Measurements on FeO (Fm-3m) find a C11 of 217 GPa (wüstite, single crystal), a C12 of 121 GPa (cubic, 298 K, Fe1-xO) and a C44 of 45.9 GPa (cubic, single crystal, zero-pressure intercept of linear fit below 4.7 GPa, GHz ultrasonic interferometry). rock-salt ferrous oxide was studied in PET-OMat-S (machine-learned potential), where its elastic modulus C11 equals 121.2 GPa, its elastic modulus C12 equals 149.2 GPa and its elastic modulus C44 equals 49.54 GPa.
Within PET-OMat-S (machine-learned potential), PbMgS2 (#156) is found to have an elastic modulus C11 of 51.89 GPa, an elastic modulus C12 of 27.47 GPa, an elastic modulus C13 of 28.44 GPa, an elastic modulus C33 of 61.09 GPa and an elastic modulus C44 of -9.30 GPa.
Within MACE-MPA-0 (machine-learned potential), EuZnTe2 (R-3m) is found to have an elastic modulus C11 of 41.29 GPa, an elastic modulus C12 of 46.13 GPa, an elastic modulus C13 of 31.21 GPa, an elastic modulus C33 of 79.63 GPa and an elastic modulus C44 of 4.23 GPa.
HgZnAl6 (P4/mmm) was studied in PET-OMat-S (machine-learned potential), where its elastic modulus C11 equals 93.83 GPa, its elastic modulus C12 equals 55.43 GPa, its elastic modulus C13 equals 50.61 GPa, its elastic modulus C33 equals 91.08 GPa and its elastic modulus C44 equals -13.20 GPa.
HgPbSTe (#160) was studied in PET-OMat-S (machine-learned potential), where its elastic modulus C11 equals 44.03 GPa, its elastic modulus C12 equals 23.30 GPa, its elastic modulus C13 equals 14.10 GPa, its elastic modulus C33 equals 27.76 GPa and its elastic modulus C44 equals -5.63 GPa.
Cs2GeI6 (#225) was studied in PBEsol (remark: doubtful), where its elastic modulus C11 equals 6.52 GPa, its elastic modulus C12 equals 9.28 GPa and its elastic modulus C44 equals 5.03 GPa.
Within PET-OMat-S (machine-learned potential), Cs2Pt (P63/mmc) is found to have an elastic modulus C11 of 20.03 GPa, an elastic modulus C12 of 21.76 GPa, an elastic modulus C13 of 9.86 GPa, an elastic modulus C33 of 11.17 GPa and an elastic modulus C44 of 6.49 GPa.
Within PBEsol, Pd2AgRu (#225) (remark: doubtful: the cell is unstable against strain in DFT) is found to have an elastic modulus C11 of 151.6 GPa, an elastic modulus C12 of 195.7 GPa and an elastic modulus C44 of 102.5 GPa.
Within PBEsol, CsCl-type TiRh (remark: doubtful: the cell is unstable against strain in DFT) is found to have an elastic modulus C11 of 157.4 GPa, an elastic modulus C12 of 232.9 GPa and an elastic modulus C44 of 64.70 GPa.
Sn4Si3C (#156) was studied in PET-MAD-S 1.6 (machine-learned potential), where its elastic modulus C11 equals 26.65 GPa, its elastic modulus C12 equals 91.01 GPa, its elastic modulus C13 equals 40.58 GPa, its elastic modulus C33 equals 139.0 GPa and its elastic modulus C44 equals 23.55 GPa.
Co2Cu (I4/mmm) was studied in SevenNet-0 (machine-learned potential), where its elastic modulus C11 equals 34.40 GPa, its elastic modulus C12 equals 132.5 GPa, its elastic modulus C13 equals 95.89 GPa, its elastic modulus C33 equals 127.8 GPa and its elastic modulus C44 equals -71.50 GPa.
Al2B2N3Sb (#156) was studied in PET-OMat-S (machine-learned potential), where its elastic modulus C11 equals -2192 GPa, its elastic modulus C12 equals 2494 GPa, its elastic modulus C13 equals 112.9 GPa, its elastic modulus C33 equals 281.5 GPa and its elastic modulus C44 equals -29.14 GPa.
Hf2GeSn (#156) was studied in PET-OMat-S (machine-learned potential), where its elastic modulus C11 equals 26.18 GPa, its elastic modulus C12 equals 63.81 GPa, its elastic modulus C13 equals 60.63 GPa, its elastic modulus C33 equals 116.0 GPa and its elastic modulus C44 equals 19.17 GPa.
Within PBE, CdSiN2 (P3m1) (on the lattice of ZnSiN2) is found to have an elastic modulus C11 of 291.3 GPa, an elastic modulus C12 of 215.1 GPa, an elastic modulus C13 of 239.6 GPa, an elastic modulus C33 of 586.7 GPa and an elastic modulus C44 of -162.9 GPa.
B2 PdAl (#221) was studied in SevenNet-l3i5 (machine-learned potential), where its elastic modulus C11 equals 147.6 GPa, its elastic modulus C12 equals 158.7 GPa and its elastic modulus C44 equals 38.62 GPa.
Within MACE-MPA-0 (machine-learned potential), Ni4PtSi3 (#146) is found to have an elastic modulus C11 of 202.8 GPa, an elastic modulus C12 of 153.2 GPa, an elastic modulus C13 of 111.2 GPa, an elastic modulus C33 of 235.2 GPa and an elastic modulus C44 of -33.33 GPa.
AgAu2In (#216) was studied in SevenNet-0 (machine-learned potential), where its elastic modulus C11 equals 76.07 GPa, its elastic modulus C12 equals 102.3 GPa and its elastic modulus C44 equals 12.31 GPa.
bcc titanium was studied in revPBE (remark: doubtful: the cell is unstable against strain in DFT), where its elastic modulus C11 equals 90.39 GPa, its elastic modulus C12 equals 111.5 GPa and its elastic modulus C44 equals 41.73 GPa.
LaScO3 (P3m1) was studied in MACE-MPA-0 (machine-learned potential) (remark: doubtful: the cell is unstable against strain in DFT), where its elastic modulus C11 equals 152.1 GPa, its elastic modulus C12 equals 132.6 GPa, its elastic modulus C13 equals 61.82 GPa, its elastic modulus C33 equals 117.1 GPa and its elastic modulus C44 equals 45.22 GPa.
Within MACE-MPA-0 (machine-learned potential), Sc (scandium) (#229) is found to have an elastic modulus C11 of 28.52 GPa, an elastic modulus C12 of 51.78 GPa and an elastic modulus C44 of 19.26 GPa.
In2CuCl3 (#164) was studied in PET-OMat-S (machine-learned potential) (remark: doubtful: it relaxed to a cell whose proportions differ from the given one's by over 8%), where its elastic modulus C11 equals -182.6 GPa, its elastic modulus C12 equals 229.3 GPa, its elastic modulus C13 equals 27.81 GPa, its elastic modulus C33 equals 58.06 GPa and its elastic modulus C44 equals -15.97 GPa.
Ag2Pd7Sn3 (#156) was studied in MACE-MPA-0 (machine-learned potential), where its elastic modulus C11 equals 172.4 GPa, its elastic modulus C12 equals 110.6 GPa, its elastic modulus C13 equals 83.63 GPa, its elastic modulus C33 equals 168.7 GPa and its elastic modulus C44 equals 14.17 GPa.
NaAg2BiS4 (#121) was studied in SevenNet-l3i5 (machine-learned potential), where its elastic modulus C11 equals 37.61 GPa, its elastic modulus C12 equals 44.61 GPa, its elastic modulus C13 equals 32.61 GPa, its elastic modulus C33 equals 30.86 GPa and its elastic modulus C44 equals 9.44 GPa.
fcc tantalum metal was studied in LDA (remark: doubtful: the cell is unstable against strain in DFT), where its elastic modulus C11 equals 81.62 GPa, its elastic modulus C12 equals 276.0 GPa and its elastic modulus C44 equals 24.95 GPa.
Within PET-OMat-S (machine-learned potential), AgScS2 (R3m) is found to have an elastic modulus C11 of 98.19 GPa, an elastic modulus C12 of 40.18 GPa, an elastic modulus C13 of 49.61 GPa, an elastic modulus C33 of 141.7 GPa and an elastic modulus C44 of -19.54 GPa.
TiTaC (#156) was studied in r2SCAN (remark: doubtful: the cell is unstable against strain in DFT), where its elastic modulus C11 equals 427.5 GPa, its elastic modulus C12 equals 109.5 GPa, its elastic modulus C13 equals 89.01 GPa, its elastic modulus C33 equals 414.0 GPa and its elastic modulus C44 equals -89.48 GPa.
NaPO3 (sodium metaphosphate) (#160) was studied in rev-vdW-DF2 (remark: doubtful: the cell is unstable against strain in DFT), where its elastic modulus C11 equals 41.03 GPa, its elastic modulus C12 equals 20.33 GPa, its elastic modulus C13 equals 0.79 GPa, its elastic modulus C33 equals 33.27 GPa and its elastic modulus C44 equals -7.94 GPa.
MgPd3 (#221) (lattice fixed to that of MgPb3) was studied in PET-OMat-S (machine-learned potential), where its elastic modulus C11 equals -10.71 GPa, its elastic modulus C12 equals -15.07 GPa and its elastic modulus C44 equals -3.65 GPa.
AuCrTe2 (#164) was studied in PET-OMat-S (machine-learned potential), where its elastic modulus C11 equals 86.65 GPa, its elastic modulus C12 equals 55.34 GPa, its elastic modulus C13 equals 51.16 GPa, its elastic modulus C33 equals 82.63 GPa and its elastic modulus C44 equals 2.34 GPa.
Within vdW-DF2, LiBiO2 (#99) (remark: doubtful: the cell is unstable against strain in DFT) is found to have an elastic modulus C11 of 87.92 GPa, an elastic modulus C12 of 104.7 GPa, an elastic modulus C13 of 6.58 GPa, an elastic modulus C33 of 39.15 GPa and an elastic modulus C44 of 3.08 GPa.
AlInN2 (R-3m) (on the lattice of ScInN2) was studied in PET-MAD-S 1.6 (machine-learned potential), where its elastic modulus C11 equals 174.8 GPa, its elastic modulus C12 equals 154.9 GPa, its elastic modulus C13 equals 15.32 GPa, its elastic modulus C33 equals 341.9 GPa and its elastic modulus C44 equals 74.09 GPa.
In2GaAlS6 (#146) was studied in SevenNet-l3i5 (machine-learned potential), where its elastic modulus C11 equals 116.4 GPa, its elastic modulus C12 equals 72.35 GPa, its elastic modulus C13 equals 31.92 GPa, its elastic modulus C33 equals 88.10 GPa and its elastic modulus C44 equals 6.47 GPa.